[PET-OMAD-S (machine-learned potential)] ScTiP (P4/nmm): volume per atom = 16.1 A^3/atom
[DFT (PBEsol)] IrNi2Sb6 (P-31m), (10-10) facet, 11.5 Å thick film: surface formation energy = 1.05 J/m^2
[r2SCAN meta-GGA] Mg5AgSn4 (P4/mmm): volume per atom = 22.4 A^3/atom
[r2SCAN meta-GGA] yttrium hexaboride (YB6) (Pm-3m), phosphorus atom occupying a boron lattice site (P_B), on 1 of 48 sublattice sites (remark: doubtful): substitution energy = 3.52 eV
[MACE-MPA-0 (machine-learned potential)] GeSi7 (P-4m2), neutral Ge-on-Si antisite (site 1 of 4), 64-atom cell, Ge-rich: defect formation enthalpy ΔHf = 0.05 eV
[DFT (PBEsol)] MgTiCu4In2 (P4/mmm), hafnium atom occupying a titanium lattice site (Hf_Ti), on 1 of 4 sublattice sites: density of states N(E) averaged over approximately EF ± 0.4 eV = 0.343 states/eV per atom
[DFT (PBEsol)] ordered PbSn2ZnSe0.5S3.5 (P1): formation energy = -0.51 eV/atom
[DFT-LDA] Sc2W2C3 (C2/m), (001) facet, 10.3 Å thick film (remark: doubtful: it includes the strain energy of another functional's geometry): surface formation energy = 2.51 J/m^2
[MGGAC] Mn2Al5 (R-3m), neutral aluminum vacancy (V_Al) (11-fold site), 28-atom supercell (remark: doubtful): spin polarization ratio near the Fermi energy = -52.42 %, cell spin magnetic moment = 18.43 μB, maximum atom-resolved spin moment = 2.840 μB
[r2SCAN meta-GGA] Y2ScNiCu2Al3 (Amm2): density of states N(E) averaged over approximately EF ± 0.4 eV = 0.674 states/eV per atom
[HSE06 hybrid DFT] RbCO2 (Pbam), neutral carbon vacancy (V_C), 32-atom supercell, elemental reference states: defect formation enthalpy ΔHf = 3.35 eV
[r²SCAN+rVV10] tin telluride (SnTe) (Pnma), nanosheet, 1L nanosheet: formation energy = -0.12 eV/atom
[MS-B86bl] FeGa2Al6 (P-62m), (10-10) surface, 6.1 Å film: net magnetic moment μ = 0.14 μB per atom
[r2SCAN meta-GGA] K3Pt2O4 (Cmcm), neutral platinum vacancy (V_Pt) (site 2 of 2), 36-atom supercell (remark: doubtful: the average over energy may be far from the value at the Fermi level itself, and can even change the other way): density of states N(E) averaged over approximately EF ± 0.4 eV = 0.602 states/eV per atom
[r2SCAN meta-GGA] CoCu2Al (R3m), (11-20) facet, 5.2 Å thick film: density of states N(E) averaged over approximately EF ± 0.2 eV = 0.520 states/eV per atom, spin polarization ratio near the Fermi energy = -23.02 %, maximum atom-resolved spin moment = 1.796 μB
[r²SCAN+SOC] Hf4GaSnN2 (P-6m2), (11-20) surface, 4.8 Å film: density of states N(E) averaged over approximately EF ± 0.2 eV = 0.536 states/eV per atom